DFT results

MoWS₂Se₂ (space group Cm), two-dimensional (2D) nanosheet, thickness of 2 layers | r2SCAN+D3(BJ) | average electron effective mass 0.42 m0